We ran mBEEF on TiP-type HfAs (+3% biaxial strain in (0001), no Poisson relaxation) and found that its reflectance at 589 nm is 48.85 %, its refractive index at 589 nm is 2.700, its extinction coefficient k at 589 nm is 2.725, its refractive index at 193 nm is 1.762 and its extinction coefficient k at 193 nm is 2.500.

When tetragonal BaLa2CdS5 (I4/mcm, tetragonal) is calculated with PET-OMat-S (machine-learned potential), the C44 is 10.10 GPa, the Poisson's ratio (Hill) is 0.348, the polycrystalline longitudinal elastic wave velocity v_l is 3.929 km s⁻¹, the transverse sound velocity v_t of the polycrystalline aggregate is 1.899 km s⁻¹ and the θ_D from the mean sound velocity is 214.7 K.

When Ru5Sn2Si (I4/mmm) is calculated with PBEsol+DMFT, the largest long-lived d-shell local moment in the paramagnetic state is 0.622 Bohr magnetons, the largest instantaneous d-shell magnetic moment is 1.658 Bohr magnetons and the m*/m_band is 1.451.

When orthorhombic Ba3ZrTi2O9 (Pmm2, orthorhombic) ((010) plane strained biaxially by +3%) is calculated with rigid-ion Morse (force field), the volume is 14.0 Å^3/atom.